DFT results

HfO₂:Zr (2 nm, uncomplexed Zr) on SiO₂ (1.4 nm) was studied in HSE06 trap levels in multiphonon rate equations with Poisson's equation, where its log10 of the threshold voltage shift in mV equals -0.734.